Calculated properties

SiI₄ adsorbate on PtSi(011) with Si termination, indexed with axes b < a < c by rev-vdW-DF2 (remark: a pose with a barely broken bond is lower; some starts fell apart, so it may be short-lived) => longest I-Si bond length in the adsorbate 2.50 angstrom